1. TeS2 (C2): rVV10 (remark: doubtful: the cell and its end members may not have kept one structure) enthalpy of mixing ΔH_mix with respect to pure P3221 sulfur and P3221 tellurium 12.82 meV atom⁻¹
2. triclinic Te₅S (#1): r²SCAN+D3(BJ)-ATM+SOC (remark: doubtful: the cell and its end members may not have kept one structure) enthalpy of mixing ΔH_mix with respect to pure P3221 sulfur and P3221 tellurium 21.69 meV atom⁻¹